DFT results

14H polytype of lead iodide, sheet, 2L by r²SCAN+rVV10 -> electron affinity 3.73 eV
tetragonal Nb<sub>2</sub>Co<sub>2</sub>Cu [P4/mbm] by PET-OMat-S (machine-learned potential) -> volume 14.2 Å³/atom